DFT results

We ran r2SCAN on tetragonal CaPtNiGa$_2$ intermetallic (I$\bar{4}$m2) and found that its ΔH$_f$ is -0.67 eV atom⁻¹.
We ran rMS-RPBEl on tetragonal AgOScSe (P4/nmm) (remark: doubtful: it includes the strain energy of another functional's geometry) and found that its ΔH$_f$ is -1.68 eV atom⁻¹.
We ran HSE06 on hexagonal niobium nickel boride NbNiB (P$\bar{6}$2m) (remark: doubtful: it includes the strain energy of another functional's geometry) and found that its ΔH$_f$ is -0.55 eV atom⁻¹.
When hexagonal zirconium niobium gallium carbide ZrNbGaC (P6$_3$mc) is calculated with r2SCAN, the ΔH$_f$ is -0.76 eV atom⁻¹.